First-principles data

Q: What does TASK give for an In vacancy in the interfacial region of pseudomorphic In0.5Ga0.5As on InP(001) (8.1 Å into the In0.5Ga0.5As from interface 1, at a site bonded to 4 As) (remark: one site in one model; the same calculation in HSE06 missed its lab check)?
A: The disproportionation energy U_eff for 2 D^q → D^(q+1) + D^(q−1), q = -2 is 0.26 eV.

Q: What does r2SCAN+rVV10 give for Mo on Si's site near the interface of amorphous SiO2 on monolayer MoS2 (6.9 Å into the amorphous SiO2 from interface 2, at a site bonded to 4 O) (remark: one site in one model; includes a wider rearrangement of the stack; the same calculation in HSE06 missed its lab check)?
A: The disproportionation energy U_eff for 2 D^q → D^(q+1) + D^(q−1), q = 0 is 2.58 eV.

Task: estimate the HSE06 result for O substituting for C close to the interface of SiO2 with the polar 4H-SiC surfaces (0.1 Å into the amorphous SiO2 from interface 2, the C face, (000-1), of 4H-SiC against SiO2, at a site bonded to 4 Si) (remark: one site in one model; this method missed its lab check).
Answer: disproportionation energy U_eff for 2 D^q → D^(q+1) + D^(q−1), q = +1 0.12 eV

Task: estimate the HSE06 result for interstitial H near the interface of Al2O3 on cation-terminated In0.5Ga0.5As(001) (7.3 Å into the In0.5Ga0.5As from interface 1, the upper cation-terminated (001) face of In0.5Ga0.5As against Al2O3, bonded to 1 As at charge +1, bonded to 1 Ga at charge -1) (remark: one site in one model; this method missed its lab check).
Answer: disproportionation energy U_eff for 2 D^q → D^(q+1) + D^(q−1), q = 0 -0.64 eV

Q: What does TASK give for Al2SiO5/GaN(0001) interface with a nearby nitrogen vacancy (3.5 Å into the GaN from interface 2, the N face, (000-1), of GaN against Al2SiO5, at a site bonded to 4 Ga) (remark: one site in one model; not converged with the cell's size; an unsure charge correction; the same calculation in HSE06 missed its lab check)?
A: The disproportionation energy U_eff for 2 D^q → D^(q+1) + D^(q−1), q = +2 is -0.45 eV and the disproportionation energy U_eff for 2 D^q → D^(q+1) + D^(q−1), q = +1 is 2.32 eV.

Q: What does HISS give for an extra carbon atom in an interstitial position near the Al2O3/SiC(0001) boundary (4H polytype) (1.7 Å into the amorphous Al2O3 from interface 2, the C face, (000-1), of 4H-SiC against Al2O3, bonded to 1 Al + 2 O at charge 0, bonded to 2 Al + 1 O at charge -4) (remark: one site in one model; includes a wider rearrangement of the stack; involves a charge that breaks a bond of the interface's own; the defect moves or rebonds away from this site; not converged with the cell's size; the same calculation in HSE06 missed its lab check)?
A: The disproportionation energy U_eff for 2 D^q → D^(q+1) + D^(q−1), q = -3 is -1.47 eV.

Q: What does TASK give for a Ga vacancy near the GaN(1-100)/SiO2 interface (6.3 Å into the GaN from interface 1, at a site bonded to 4 N) (remark: one site in one model; the defect moves or rebonds away from this site; the same calculation in HSE06 missed its lab check)?
A: The disproportionation energy U_eff for 2 D^q → D^(q+1) + D^(q−1), q = +3 is 1.69 eV.

Task: estimate the r2SCAN result for Si on Al's site near the interface of amorphous Al2O3 on amorphous SiO2 (1.7 Å into the amorphous Al2O3 from interface 2, at a site bonded to 4 O) (remark: one site in one model; includes a wider rearrangement of the stack; not converged with the cell's size; an unsure charge correction; the same calculation in HSE06 missed its lab check).
Answer: disproportionation energy U_eff for 2 D^q → D^(q+1) + D^(q−1), q = 0 -1.41 eV

Q: What does HSE06 give for the O interstitial at the a-SiO2/a-InGaZnO4 interface, structural model 2 (1.1 Å into the amorphous SiO2 from interface 2, bonded to 1 In + 1 O at charge +1, bonded to 3 In at charge -2) (remark: one site in one model; includes a wider rearrangement of the stack; the defect moves or rebonds away from this site; not converged with the cell's size; its depth differs with its charge; this method missed its lab check)?
A: The disproportionation energy U_eff for 2 D^q → D^(q+1) + D^(q−1), q = 0 is 1.14 eV.

Task: estimate the TASK result for gallium substituting for hafnium near the interface of amorphous HfO2 on amorphous InGaZnO4 (2.0 Å into the amorphous HfO2 from interface 2, at a site bonded to 6 O) (remark: one site in one model; involves a charge at which the stack's own anions bond to each other; not converged with the cell's size; the same calculation in HSE06 missed its lab check).
Answer: disproportionation energy U_eff for 2 D^q → D^(q+1) + D^(q−1), q = 0 -0.76 eV

Task: estimate the TASK result for extra Ga atom at an interstitial site near the amorphous Al2O3/amorphous InGa3Zn2O8 interface (5.2 Å into the amorphous Al2O3 from interface 2, bonded to 4 O at charge +3, bonded to 1 O at charge +1) (remark: one site in one model; the same calculation in HSE06 missed its lab check).
Answer: disproportionation energy U_eff for 2 D^q → D^(q+1) + D^(q−1), q = +2 -0.15 eV

Task: estimate the HISS result for an O vacancy near the interface of amorphous HfO2 on monolayer WSe2 (5.2 Å into the amorphous HfO2 from interface 1, at a site bonded to 4 Hf) (remark: one site in one model; a nearby site is lower; a lower state of another sort isn't counted; a lower structure may be missing; the same calculation in HSE06 missed its lab check).
Answer: disproportionation energy U_eff for 2 D^q → D^(q+1) + D^(q−1), q = +1 -0.14 eV